crystal; space group; method; mean interatomic distance between cobalt and its 8 nearest neighbouring atoms [Å]; mean interatomic distance between nickel and its 8 nearest neighbouring atoms [Å]
monoclinic Ti8Co3Ni; C2/m; r²SCAN; 2.595; 2.608
monoclinic Hf2FeCo4Ni2; C2; r²SCAN; 2.499; 2.554